Simulation summary

1. monoclinic HfO2 (P21/c), interstitial Au, net spin 0 μB at charge +1 and 1 μB at charge 0: DD-r²SCAN (remark: one charge is never the lowest (negative U); the host also self-traps holes; such values missed their lab check) spectral width of the emission at T = 0 K (h⁺ capture, initial q = 0) 0.52 eV
2. O vacancy near the amorphous HfO2/amorphous InGa3Zn2O8 interface, at a depth of 5.0 Å in amorphous InGa3Zn2O8 from interface 1, with 2 Ga and 1 Zn nearest neighbors: TASK (remark: one site in one model; includes a wider rearrangement of the stack; a lower structure may be missing; the same calculation in HSE06 missed its lab check) U_eff = E(q+1) + E(q−1) − 2E(q) at q = +1 -2.27 eV
3. the reaction N2* → 2 N* on Si-terminated PtSi(011) (axes b < a < c): rev-vdW-DF2 (remark: a structure isn't fully relaxed; the surface itself rearranges; a much lower path may exist) breaking N–N bond length in the transition state 2.33 Å, magnitude of the imaginary vibrational wavenumber at the saddle point, slab kept rigid 331 cm-1, net Bader charge on the adsorbate in the activated complex -2.79 e, zero-point energy correction to the forward activation energy -0.02 eV
4. orthorhombic LuPtSi (Pnma), structure optimized with r2SCAN, axes chosen so that c > a > b: PBEsol + Boltzmann transport with a constant relaxation time (remark: the same calculation in r2SCAN missed its lab check on Hall coefficients for a constant mean free path; so anisotropic that a polycrystal's value can lie far from the mean) low-field Hall coefficient R_0 for H ∥ a at T = 295 K 5.89 ×10⁻¹⁰ m³/C, initial slope dρ_H/dB of the ordinary Hall resistivity for B ∥ b at 295 K (negative if electron-like) 0.713 ×10⁻¹⁰ m³/C, normal Hall coefficient at 295 K in a weak magnetic field parallel to c (negative for n-type conduction) 3.24 ×10⁻¹⁰ m³/C, orientation-averaged normal Hall coefficient at 295 K (low field, negative for n-type conduction) 3.28 ×10⁻¹⁰ m³/C
5. amorphous Al2O3 with 7.2 OH/nm², reaction Hf(OiPr)4 → Hf(OiPr)3* + OiPr* (Hf(OiPr)4 = tetraisopropoxohafnium), surface cell area 2.22 nm²: r²SCAN+rVV10 (remark: this method missed its lab check on barriers; a higher saddle may lie on the way; an unconfirmed saddle; one patch of a glass that a learned potential made; other bonds change too; the saddle may be that of another motion; the slab has a lower form) transition-state level, with the zero of energy at the separated reactants -2.71 eV
6. gadolinium-doped Hf0.5Zr0.5O2 in the polar Pca2_1 phase, Gd on 6.25% of cation sites with compensating V_O on 1.56% of O sites, unstressed, one Hf15Zr15Gd2O63 SQS, uniform polarization inversion, SA-type oxygen displacement across the cation planes, Pbcm structure on the path: PBEsol (remark: the same calculation in r2SCAN+rVV10 missed its lab check; real films switch at far lower fields) intrinsic coercive field for forward switching, from the steepest slope of the energy path 17.4 MV/cm, E_c (intrinsic, max. path slope, backward) 16.5 MV/cm
7. CH3O(ads) → CH3(ads) + O(ads) on Ni-terminated δ-Ni2Si(100) (axes b < a < c): optB88-vdW//rev-vdW-DF2 (remark: the same calculation in rev-vdW-DF2 missed its lab check) intrinsic activation energy of the surface step, from the adsorbed reactant 1.41 eV
8. amorphous SiO2 with 4.1 OH/nm², reaction O-H* + O-SiHCl2* → (O)2SiHCl* + HCl (later ligand exchange; following O-H* + SiHCl3 → O-SiHCl2* + HCl; the grafted Si is bonded to one O of the surface), 1.45 nm² supercell: HSE06-D3(BJ)//r²SCAN+rVV10 (remark: not checked against measurements; one patch of a glass that a learned potential made) energy change of reaction, final state = separated products 0.38 eV, reaction energy ΔE before by-product desorption, products adsorbed 0.01 eV, E_des (product) 0.37 eV
9. F at the Σ5 (210)[001] symmetric tilt grain boundary in fcc Cu, one solute atom per 0.86 nm²: PBEsol (remark: only its sign in r2SCAN was checked against measurements) free-surface minus interface segregation energy per solute atom (Rice-Wang, negative = embrittling), with the solute at its as-cleaved surface site -1.55 eV
10. gas-phase ligand-exchange reaction TiBr4 + BCl3 → TiBr3Cl + BBrCl2: r²SCAN-D4//ωB97X-D3(BJ) (remark: not checked against measurements) heat of reaction ΔH at 298 K 11.8 kJ/mol
11. a-In–Ga–Zn–O with cation ratio In:Ga:Zn = 1:3:2, In atom (neighbours O at 2.11, 2.18, 2.18, 2.22, 2.23 and 2.26 Å; nearest metal Ga at 3.06 Å; 4.13 Å from the defect) at interstitial H (charge 0; as H on metal; nearest metals Zn at 1.7 Å, Zn at 1.9 Å, Zn at 2.7 Å, In at 2.8 Å and Zn at 2.8 Å): r2SCAN (remark: a learned potential made the glass; this form is never the stable one in HSE06) s-orbital spin population in the atom's PAW sphere -0.001 electrons, p-projected spin density integrated over the atomic PAW sphere 0.000 electrons, d spin density integrated over the atom's PAW sphere 0.001 electrons
12. amorphous InGaZnO4 (cooled at 270 K/ps), Ga atom (bonded to 5 O; 3.82 Å from the defect) at interstitial H (charge -1; as H on metal; nearest metals Zn at 1.6 Å, In at 1.8 Å, Zn at 3.0 Å, Ga at 3.2 Å and In at 3.3 Å): r2SCAN (remark: such values missed their lab check; a learned potential made the glass; usually not the lowest form at this charge; includes a lasting rearrangement of the glass) gallium-71 quadrupolar coupling C_Q -14.4 MHz, electric-field-gradient (EFG) asymmetry η 0.61
13. free-standing Hf0.5Zr0.5O2 slab (parent phase: tetragonal P42/nmc, orientation: (100), cation layers: 8), uncapped, strained +3% along both in-plane axes, Hf and Zr each occupying every other cation plane, face indexed on a 3.6 × 3.6 × 5.2 Å lattice: r²SCAN+rVV10 (remark: not checked against measurements; it may have no barrier to the lower form; only metastable) average bond length d_avg of surface O coordinated to 2 metal atoms 1.98 Å, mean Bader charge of 2-coordinate oxygen at the surface -1.24 e, average bond length d_avg of surface O coordinated to 3 metal atoms 2.14 Å, mean Bader charge of 3-coordinate oxygen at the surface -1.34 e
14. the product complex of the gas-phase ligand exchange NbCl5 + Zn(C2H5)2 → Nb(C2H5)Cl4 + Zn(C2H5)Cl, singlet: ωB97X-D3(BJ) Nb–Cl distance (bond broken in the reaction) 2.55 Å, Mayer bond order of the reaction's scissile Nb–Cl bond 0.66, Zn–C distance (bond broken in the reaction) 4.22 Å, Mayer bond order of the reaction's scissile Zn–C bond 0.00, d(Nb–C) for the bond formed by the reaction 2.11 Å, niobium-carbon bond order from Mayer analysis for the bond that the reaction forms 1.15
15. the reaction BHOH* → BH* + OH* on Mo(321): rev-vdW-DF2 breaking B-O bond distance at the TS 1.98 Å, magnitude of the imaginary vibrational wavenumber at the saddle point, slab kept rigid 340 cm-1, net Bader charge on the adsorbate in the activated complex -1.06 e, zero-point energy correction to the forward activation energy -0.06 eV
16. gas-phase dissociation Rh(allyl)(CO)⁻ → Rh(CO)⁻ + allyl: ωB97M-V//ωB97X-D3(BJ) (remark: not checked against measurements) dissociation energy D_0 2.64 eV